First-principles data

| Compound | Space group | System | Method | Calculated E_gap [eV] | experiment |
|---|---|---|---|---|---|
| GeSnBr2I2 | R3m | +2.4% uniaxial strain along [1-100], other dimensions held | rev-vdW-DF2 | 1.71 | - |
| theta-alumina | - | - | GGA-PBEsol | 4.54 | band gap 7.4 eV (θ) |
| Ti2TaVSi4 | Pmm2 | - | GGA-PBE | 0.00 | - |
| orthorhombic PtFeNi6 | Cmmm, No. 65 | - | DFT-LDA | 0.00 | - |
| orthorhombic IrPS | Pmn21, No. 31 | - | HSE06@PBE | 1.97 | - |
| orthorhombic HfZr2TaSi4 | Pmmm, No. 47 | at 1.5 GPa | GGA-PBEsol | 0.00 | - |
| NaCl-type rubidium bromide | - | - | HSE06 hybrid DFT | 5.41 | band gap 7.4 eV (rocksalt) |
| TiSiC2 | P3m1 | on the lattice of MoSiC2 | GGA-PBE | 0.76 | - |